Calculated properties

| Compound | Symmetry | Theory | Result |
|---|---|---|---|
| Ga18EuB5ON23 | P1 | r²SCAN | net magnetic moment 0.00 μB per atom |
| TaScYb2O6 | P21/c | r2SCANh | formation energy -3.50 eV per atom |
| Re2MgN4 | Pnnm | r²SCAN | shear modulus 140 GPa; Young's modulus 346 GPa |
| In17CuSb6S36 | Pm | HSEsol | computed band gap 0.79 eV |